{"compound": "single H atom inserted into amorphous Ti₆₀Ni₄₀", "system": "zero-point energy omitted, average of the model structures", "method": "RPBE on rescaled r²SCAN geometries", "remark": "the same calculation in r2SCAN missed its lab check on diffusion barriers; a learned potential made the glass", "E_sol (most stable site, per atom, vs. H₂ gas) [eV]": -0.59}
{"compound": "an extra O atom in amorphous Ru70Ta30", "system": "in one cell, at the most stable site, with nearby atoms Ta 2.10, Ta 2.16, Ta 2.16, Ta 2.18, Ru 2.28 Å away, without zero-point energy", "method": "PBEsol on rescaled r²SCAN geometries", "remark": "not checked against measurements; a most stable site has a host atom moved to another place, and a lower one may have been missed; a learned potential made the glass", "solution energy per atom at the most stable site relative to triplet O₂ gas [eV]": -2.86}
{"compound": "single H atom inserted into amorphous Cu₅₀Zr₅₀", "system": "1 cell, minimum-energy site, neighbor distances d(Zr) = 2.03, 2.06, 2.08, 2.09 Å, excl. ZPE", "method": "r2SCAN", "remark": "this method missed its lab check on diffusion barriers; a learned potential made the glass", "E_sol (most stable site, per atom, vs. H₂ gas) [eV]": -0.89}
{"compound": "single O atom inserted into amorphous Ta₇₅Si₂₅", "system": "in one cell, at the most stable site, with nearby atoms Ta 2.11, Ta 2.11, Ta 2.14, Ta 2.16, Ta 2.16 Å away, without zero-point energy", "method": "PBEsol on rescaled r²SCAN geometries", "remark": "not checked against measurements; the glass itself settled at a site, which makes this unsure; a learned potential made the glass", "solution energy per atom at the most stable site relative to triplet O₂ gas [eV]": -4.04}
{"compound": "single H atom inserted into amorphous Ni₅₀Zr₅₀", "system": "1 cell, minimum-energy site, neighbor distances d(Zr) = 2.03, 2.05, 2.11, 2.12 Å, excl. ZPE", "method": "r2SCAN", "remark": "this method missed its lab check on diffusion barriers; the glass itself settled at a site, which makes this unsure; a learned potential made the glass", "E_sol (most stable site, per atom, vs. H₂ gas) [eV]": -0.92}
{"compound": "an extra N atom in amorphous TaN", "system": "in one cell, at the most stable site, with nearby atoms Ta 2.05, Ta 2.07, Ta 2.16, Ta 2.22, Ta 2.34 Å away, without zero-point energy", "method": "PBEsol on rescaled r²SCAN geometries", "remark": "not checked against measurements; the glass itself settled at a site, which makes this unsure; a most stable site has a host atom moved to another place, and a lower one may have been missed; a learned potential made the glass", "E_sol (most stable site, per atom, vs. N₂ gas) [eV]": -1.88}
{"compound": "single H atom inserted into amorphous TiN", "system": "1 cell, minimum-energy site, neighbor distances d(Ti) = 1.91, 1.93, 2.02, 2.02 Å, excl. ZPE", "method": "RPBE on rescaled r²SCAN geometries", "remark": "not checked against measurements; a learned potential made the glass", "E_sol (most stable site, per atom, vs. H₂ gas) [eV]": -0.55}
{"compound": "single Cl atom inserted into amorphous Ru₅₀Ta₅₀", "system": "in one cell, at the most stable site, with nearby atoms Ta 2.48, Ru 2.49, Ta 2.49, Ta 2.51, Ta 2.59 Å away, without zero-point energy", "method": "RPBE on rescaled r²SCAN geometries", "remark": "not checked against measurements; a learned potential made the glass", "E_sol (most stable site, per atom, vs. Cl₂ gas) [eV]": 1.22}
{"compound": "single O atom inserted into amorphous Mo₂C", "system": "1 cell, minimum-energy site, neighbor distances d(Mo) = 2.03, 2.05, 2.09, 2.10 Å, excl. ZPE", "method": "RPBE on rescaled r²SCAN geometries", "remark": "not checked against measurements; a learned potential made the glass", "solution energy per atom at the most stable site relative to triplet O₂ gas [eV]": -2.05}
{"compound": "single Cl atom inserted into amorphous Ti₃₅Si₂₂N₄₃", "system": "in one cell, at the most stable site, with nearby atoms Ti 2.51, Ti 2.56, Ti 2.70, Ti 3.05, Ti 3.09 Å away, without zero-point energy", "method": "RPBE on rescaled r²SCAN geometries", "remark": "not checked against measurements; the glass itself settled at a site, which makes this unsure; a most stable site has a host atom moved to another place, and a lower one may have been missed; a learned potential made the glass", "E_sol (most stable site, per atom, vs. Cl₂ gas) [eV]": -2.13}